r²SCAN-D4//PBE0-D3(BJ) run on gas-phase reaction InCl3(py) → InCl3 + pyridine, py: pyridine (remark: this method missed its lab check) finished: bond dissociation enthalpy at 298 K = 135.6 kJ/mol
transition-state theory on r²SCAN+rVV10 run on amorphous SiO2, reaction Si-O + HCl → Si-Cl + H-O of one molecule with one Si-O bond, at one 1.61 Å bond picked as typical, with the attacked Si bonded to 4 O, and the leaving O to 2 Si at an angle of 158° to the bond (remark: not checked against measurements; a learned potential made the glass; rough, as the saddle's unstable mode wasn't resolved; no tunnelling or back reaction) finished: log10 of the prefactor in s⁻¹ (including the zero-point term, 25 °C) = 11.2, log10 of the rate constant in s⁻¹ (once the molecule is beside the bond, 400 °C) = 0.4, log10 of the rate per bond in s⁻¹ (in equilibrium with the gas at 1 bar, 400 °C) = -7.2, log10 of the prefactor in s⁻¹ (including the zero-point term, 400 °C) = 11.6, log10 of the rate constant in s⁻¹ (once the molecule is beside the bond, 900 °C) = 5.3, log10 of the rate per bond in s⁻¹ (in equilibrium with the gas at 1 bar, 900 °C) = -2.0
G0W0@r²SCAN + r²SCAN relaxation energies run on rhombohedral perovskite LAO, Sn_La defect (remark: r2SCAN misplaces the host's 4f levels; the host's gap may be too narrow; not converged with the cell's size; not checked against measurements) finished: transition level above valence band (+1/-1) = 2.30 eV
ωB97M-V/SMD//B3LYP-D4 run on Si(OSiH3)3–CH3 + NH2O⁻(aq) (Si–C cleavage, low-k SiCOH cluster model), plus 3 explicit H2O, etchant conc. 1 M, proceeding associatively (remark: this method missed its lab check) finished: electronic energy of the product complex relative to the separated reactants = -164.9 kJ/mol
TASK run on Si_2Ge≡Si• center near the nitrided SiO2/Si0.75Ge0.25(110) interface (Si0.75Ge0.25 strained to match Si), located in Si0.75Ge0.25, interface 2 at a distance of 1.0 Å (remark: one site in one model; the same calculation in HSE06 failed its lab check on Si and SiC) finished: transition level above valence band of Si0.75Ge0.25 (0/-1) = 0.42 eV
DD-PBE0 + transition-state theory with r²SCAN prefactors run on amorphous indium gallium zinc oxide (In:Ga:Zn = 3:1:1 in atomic ratio) with interstitial hydrogen, 168-atom model no. 5 (remark: a learned potential made the glass; the activation energy is too high, to judge by measurements; the highest saddle's energy is only estimated) finished: activation energy of the defect's diffusivity (charge +1, 100 to 400 °C) = 1.30 eV, log10 of the diffusivity's Arrhenius prefactor in cm²/s (charge +1, 100 to 400 °C) = -0.6
RPBE ΔSCF on r²SCAN+rVV10 geometries run on clean RuAl(110), surface Ru atom (bonded to 6 Al and 4 Ru, and to 2 Cl of the adsorbate; 0.2 Å above the adsorbate-free surface's top heavy atom) beside reacted MoCl5 (split into Cl4Mo (on Al and Ru) and Cl (on Al and Ru)), θ = 1.00 nm⁻² (remark: its lab check passed, but had no case like this; its calibration, in a metal, may not carry over; other products may be lower) finished: core-level Ru 3d5/2 binding energy (from the Fermi level, calibrated to one measured line) = 278.81 eV
DD-r²SCAN run on diamond-cubic Ge (Fd-3m), vacancy of Ge, net spin 1 μB at charge -1 and 2 μB at charge -2, in a metastable form at charge -1 (remark: the spin is unsure; depends on the cell's size; such values missed their lab check) finished: vertical emission energy if radiative (electron capture at charge -1) = 0.33 eV, vertical photoionization energy (electron release from charge -2) = 0.39 eV, vertical emission energy if radiative (hole capture at charge -2) = 0.31 eV, vertical photoionization energy (hole release from charge -1) = 0.38 eV
scalar-relativistic ωB97M-V run on isolated neutral N–W diatomic system, head-on approach along the lowest potential curve found, at the stated c.m. energy (remark: not checked against measurements) finished: distance of closest approach (at 300 eV) = 0.660 Å, distance of closest approach (at 1000 eV) = 0.4592 Å, distance of closest approach (at 3000 eV) = 0.3096 Å
r²SCAN run on Rh atom inserted into amorphous Ni50Zr50, starting positions at the largest voids, after relaxation, mean over sites (remark: a learned potential made the glass) finished: Bader charge of Rh (at rest) = -1.46 e, Bader volume of Rh (at rest) = 21.2 Å³, magnetic moment of Rh (at rest) = 0.0 μB, distance from Rh to its nearest atom (at rest) = 2.55 Å
RPBE run on Al-site P at the symmetric tilt grain boundary with (101) boundary plane and [010] tilt axis in θ-CuAl2, areal solute density 1/0.92 nm⁻² (remark: not checked against measurements; a lower structure of the clean boundary exists) finished: segregation energy from a substitutional site in bulk CuAl2 (negative if bound) (most stable site) = -0.19 eV
B2GP-PLYP-D3(BJ)//ωB97X-D3(BJ) run on gas-phase dissociative electron attachment e⁻ + SnMe2I → SnMe2 + I⁻ (remark: not checked against measurements) finished: thermochemical threshold energy at 0 K = -1.05 eV
LDA on r²SCAN+rVV10 geometries run on unsupported (100) nanosheet comprising 6 cationic layers of orthorhombic Pbcn-HfO2, top and bottom surfaces each with 1 H2O added per 30 Å², Miller indices of the 4.9 × 5.7 × 5.2 Å cell (remark: not checked against measurements; sensitive to the arrangement of H) finished: magnitude of the difference between its faces' vacuum levels = 0.00 eV
r²SCAN with HSE06 band edges run on Si2ON2 (Cmc21), Ce on Si's site, in the growth that favours it most, with chemical potentials relative to the elements of -3.86 eV for Ce and -1.6 eV for Si (remark: not converged with the cell's size; not checked against measurements) finished: formation energy with Fermi level at valence band top (charge 0) = 4.33 eV, formation energy with Fermi level at valence band top (charge -1) = 8.11 eV, formation energy with Fermi level at valence band top (charge -2) = 14.25 eV, formation energy with Fermi level in mid gap = 4.33 eV
PBEsol run on La,Y-codoped m-HfO2 (P21/c), 6.25% La and 6.25% Y per cation site, compensating V_O on 3.12% of O sites, unstressed, disorder represented by a single Hf28La2Y2O62 quasirandom cell finished: mean static permittivity (at fixed strain) = 19.4, lowest principal static permittivity (at fixed strain) = 16.7, middle principal static permittivity (at fixed strain) = 20.2, highest principal static permittivity (at fixed strain) = 21.4
r²SCAN run on underdense amorphous InGaZnO4 of density 5.24 g/cm³, O atom (neighbours Ga at 1.91 Å (which has 3 O), Zn at 1.92 Å (4 O), Zn at 1.94 Å (3 O), Zn at 2.09 Å (4 O); 2.81 Å from the defect) at an O vacancy (charge +1; the missing O was bonded to 1 In, 1 Ga and 1 Zn; nearest metals Ga at 1.6 Å, Zn at 2.4 Å, In at 3.3 Å, Zn at 3.3 Å and Zn at 3.4 Å) (remark: a learned potential made the glass; this form is never the stable one in HSE06) finished: net s spin on the atom (in its PAW sphere) = 0.007 electrons, net p spin on the atom (in its PAW sphere) = 0.061 electrons